First-principles data

With r2SCAN+rVV10, we obtain for Zn2TeSe (space group P3m1) a magnetization M of 0.0 μB per atom. With DFT-r2SCAN, we obtain for CoCa3N3 (space group P6_3/m) (remark: the magnetic order is undecided) a magnetization M of 0.0 μB per atom. Calculations on monocalcium aluminate (space group P2_1/m) with DFT-r2SCAN yield a magnetization M of 0.0 μB per atom. Calculations on PdSc2Ge (space group P2_1/m) with DFT-r2SCAN yield a magnetization M of 0.0 μB per atom. With HSE06+D3, we obtain for SnHgS3 (space group Cmc2_1) a magnetization M of 0.0 μB per atom. With r2SCAN+rVV10, we obtain for A15 CoV3 a magnetization M of 0.0 μB per atom. With r2SCAN+rVV10, we obtain for FeNbGe (space group P-62m) a magnetization M of 0.0 μB per atom. With r2SCAN+U, we obtain for V4FeCuO12 (space group C2) (remark: the magnetic order is undecided) a magnetization M of 0.0 μB per atom. With DFT-r2SCAN, we obtain for AlBa5I4 (space group I4/m) a magnetization M of 0.0 μB per atom. Calculations on MgHg2CdSe4 (space group I-42m) with DFT-HSE06 yield a magnetization M of 0.0 μB per atom. With DFT-r2SCAN, we obtain for W17O47 (space group P2/m) (remark: the magnetic order is undecided) a magnetization M of 0.0 μB per atom. Calculations on tetragonal strontium stannate (space group I4/mcm) with DFT-r2SCAN yield a magnetization M of 0.0 μB per atom.